crystal & space group & method & result \\
\hline
Li4Mn3Fe3Sb2O16 & P1 & r2SCAN+U & absolute value of the spin moment μ$_S$ at the Mn site (SOC included) 3.31 μB; absolute value of the spin moment μ$_S$ at the Fe site (SOC included) 3.96 μB; total spin magnetic moment with spin-orbit coupling 3.00 μB per formula unit \\
Cs2ThBr4Cl2 & C2/m & r2SCAN+rVV10 & first-order pressure coefficient of the electronic gap -32.7 meV/GPa; calculated hydrostatic deformation potential of the gap (dE_g/dlnV) 0.45 eV; calculated V(∂E$_g$^dir/∂V) 0.45 eV; bulk modulus −V(∂P/∂V) 13.6 GPa \\
GaRhMnTa & F$\bar{4}$3m & DFT-r2SCAN & B/G 1.96; v$_l$ 5.72 km/s; transverse acoustic velocity 3.15 km/s; average speed of sound 3.51 km/s; θ$_D$ 435 K; minimum lattice thermal conductivity κ$_{min}$ 1.2 W/mK \\
Mn$_2$Ho & Fd$\bar{3}$m & DFT-r2SCAN & total magnetic moment without the 4f contribution 0.00 μB per formula unit \\
C13H14Co & Pc & r2SCAN+rVV10 & bulk modulus B$_0$ 13 GPa \\
ordered Rb$_{0.5}$K$_{0.5}$N$_3$ & I422 & r2SCAN shifted to the HSE06 gap & zero-frequency electronic refractive index 1.72; high-frequency dielectric constant 2.96; RI at 589 nm 1.76; zero-frequency electronic birefringence Δn(0) 0.390; birefringence at 589 nm 0.430; ν$_d$ 28 \\
C16H10N4O8Zn2 & P21/c & r2SCAN+rVV10 & mean net atomic charge of Zn from Bader analysis 1.41 e; mean net atomic charge of C from Bader analysis 0.67 e; mean net atomic charge of O from Bader analysis -1.25 e; mean net atomic charge of N from Bader analysis -1.33 e; mean net atomic charge of H from Bader analysis 0.18 e \\
ZnAgLa$_2$ & Pmm2 & DFT-r2SCAN & first-neighbor distance r(La–Ag) 3.17 angstrom; first-neighbor distance r(Ag–Zn) 3.22 angstrom; first-neighbor distance r(La–Zn) 3.22 angstrom \\
AmFrBr$_6$ & R$\bar{3}$m & r2SCAN+rVV10 & number of 6d electrons per americium atom in filled states 2.4; number of 5f electrons per americium atom in filled states 6.1; occupied Am 5f band center relative to the valence band maximum -1.49 eV; number of 4p electrons per bromine atom in filled states 5.2; occupied Br 4p band center relative to the valence band maximum -1.55 eV \\
Pu$_2$AcNa$_3$S$_6$ & C2/m & DFT-r2SCAN & number of 3p electrons per sulfur atom in filled states 4.8; occupied S 3p band center relative to the valence band maximum -2.65 eV \\
RbSbSe$_2$ & P$\bar{1}$ & r2SCAN+rVV10 & first-order pressure coefficient of the electronic gap -75.8 meV/GPa; calculated hydrostatic deformation potential of the gap (dE_g/dlnV) 1.43 eV; calculated V(∂E$_g$^dir/∂V) 1.81 eV; bulk modulus −V(∂P/∂V) 18.8 GPa \\
RbGeH$_3$ & P2$_1$/m & DFT-r2SCAN & volume 18.9 Å³ per atom \\